Simulation summary

Calculations on Ti2Ta3C4S (space group P-3m1) with r2SCAN+rVV10 yield a calculated band gap of 0.00 eV.
With r2SCAN, we obtain for YAg2 (space group I4/mmm) a calculated band gap of 0.00 eV.